Computed values

According to HSE06 hybrid DFT, Sn2HfSiO8 [Pmm2] has a computed band gap of 3.79 eV.

According to M06-2X, C14H12O8S4 [P-1] (+1.2% uniaxial strain along [100]) has a computed band gap of 4.03 eV.